Computed values

AlMn$_{5}$Ti$_{4}$ (space group P4/mmm, No. 123) by r²SCAN → CIELAB lightness 73, a* value 2, colour coordinate b* -1, C* value in CIELAB color space 3
Co$_{7}$Ni$_{2}$ (space group P$\bar{3}$1m, No. 162) by r²SCAN → CIELAB lightness 83, a* value 4, colour coordinate b* 3, C* value in CIELAB color space 5
S$_{8}$ScTi$_{4}$ (space group R$\bar{3}$m, No. 166) by r²SCAN → CIELAB lightness 69, a* value -3, colour coordinate b* 27, C* value in CIELAB color space 27
AlGaNiRh (space group Pmmm, No. 47) by r²SCAN → CIELAB lightness 74, a* value 2, colour coordinate b* 1, C* value in CIELAB color space 2
BiPd$_{9}$Ti$_{2}$ (space group P4/mmm, No. 123) by r²SCAN → CIELAB lightness 84, a* value -1, colour coordinate b* 2, C* value in CIELAB color space 2
Al$_{2}$Ni$_{3}$V (space group P4/mmm, No. 123) by r²SCAN → CIELAB lightness 74, a* value 0.00, colour coordinate b* -3, C* value in CIELAB color space 3
PdScZn (space group Cmcm, No. 63) by r²SCAN → CIELAB lightness 75, a* value 7, colour coordinate b* 8, C* value in CIELAB color space 11
Ru$_{3}$ScY$_{2}$ (space group Cmmm, No. 65) by r²SCAN → CIELAB lightness 71, a* value -2, colour coordinate b* 7, C* value in CIELAB color space 7
AlCu$_{4}$Zn$_{3}$ (space group I4/mmm, No. 139) by r²SCAN → CIELAB lightness 72, a* value 6, colour coordinate b* -11, C* value in CIELAB color space 13
Co$_{4}$GaSi$_{3}$Sr$_{2}$ (space group P4mm, No. 99) by r²SCAN → CIELAB lightness 70, a* value 1, colour coordinate b* -3, C* value in CIELAB color space 3
Au$_{4}$Zn$_{3}$Zr$_{2}$ (space group C2/m, No. 12) by r²SCAN → CIELAB lightness 78, a* value 1, colour coordinate b* 2, C* value in CIELAB color space 2
Ag$_{6}$AuMg (space group P4/mmm, No. 123) by r²SCAN → CIELAB lightness 96, a* value -4, colour coordinate b* 16, C* value in CIELAB color space 17
AuBaZn (space group Immm, No. 71) by r²SCAN → CIELAB lightness 82, a* value 0.00, colour coordinate b* 5, C* value in CIELAB color space 5
Ti2V2Rh (space group I4/mmm) by r²SCAN → CIELAB lightness 80, a* value 2, colour coordinate b* 5, C* value in CIELAB color space 5
As$_{2}$CPTi$_{4}$ (space group P$\bar{3}$m1, No. 164) by r²SCAN → CIELAB lightness 76, a* value 1, colour coordinate b* 4, C* value in CIELAB color space 4
V$_{8}$W$_{3}$Zr (space group P3m1, No. 156) by r²SCAN → CIELAB lightness 82, a* value 0.00, colour coordinate b* 0.00, C* value in CIELAB color space 1
Ni$_{9}$Sb$_{2}$Sc (space group P4/mmm, No. 123) by r²SCAN → CIELAB lightness 81, a* value 0.00, colour coordinate b* 10, C* value in CIELAB color space 10
Ir$_{2}$La$_{4}$Ni (space group C2/m, No. 12) by r²SCAN → CIELAB lightness 74, a* value 1, colour coordinate b* 8, C* value in CIELAB color space 8
Ge$_{4}$Ni$_{2}$SrY (space group Amm2, No. 38) by r²SCAN → CIELAB lightness 72, a* value -1, colour coordinate b* 3, C* value in CIELAB color space 3
Au$_{2}$La$_{5}$Rh (space group Pbam, No. 55) by r²SCAN → CIELAB lightness 81, a* value -1, colour coordinate b* 8, C* value in CIELAB color space 8
Ca$_{3}$Ga$_{3}$Zn (space group C2/m, No. 12) by r²SCAN → CIELAB lightness 80, a* value -2, colour coordinate b* 9, C* value in CIELAB color space 9
N$_{8}$Ti$_{7}$V (space group Fm$\bar{3}$m, No. 225) by r²SCAN → CIELAB lightness 85, a* value -6, colour coordinate b* 39, C* value in CIELAB color space 40
Pd$_{6}$SeTe (space group Amm2, No. 38) by r²SCAN → CIELAB lightness 77, a* value 2, colour coordinate b* 0.00, C* value in CIELAB color space 2
Ba$_{2}$CuIn$_{3}$Pt$_{4}$ (space group P$\bar{4}$m2, No. 115) by r²SCAN → CIELAB lightness 77, a* value 3, colour coordinate b* 5, C* value in CIELAB color space 6
C$_{3}$NV$_{6}$ (space group R3, No. 146) by r²SCAN → CIELAB lightness 80, a* value 0.00, colour coordinate b* 3, C* value in CIELAB color space 3
Ta5SnB2 (space group I4/mcm) by r²SCAN → CIELAB lightness 76, a* value 1, colour coordinate b* 5, C* value in CIELAB color space 5
SrRuIrB2 (space group I-4m2) by r²SCAN → CIELAB lightness 66, a* value -3, colour coordinate b* 5, C* value in CIELAB color space 6
Mg$_{2}$Sc$_{3}$ (space group P4/mmm, No. 123) by r²SCAN → CIELAB lightness 80, a* value -4, colour coordinate b* 2, C* value in CIELAB color space 5
Si$_{6}$Ta$_{5}$Ti$_{5}$ (space group Amm2, No. 38) by r²SCAN → CIELAB lightness 78, a* value -2, colour coordinate b* 3, C* value in CIELAB color space 4
AlCuPdPt (space group Pmmm, No. 47) by r²SCAN → CIELAB lightness 82, a* value -1, colour coordinate b* 4, C* value in CIELAB color space 4
CoPt$_{2}$W (space group I4/mmm, No. 139) by r²SCAN → CIELAB lightness 80, a* value 1, colour coordinate b* -2, C* value in CIELAB color space 2
InSn$_{5}$ (space group Cmmm, No. 65) by r²SCAN → CIELAB lightness 94, a* value -1, colour coordinate b* -1, C* value in CIELAB color space 1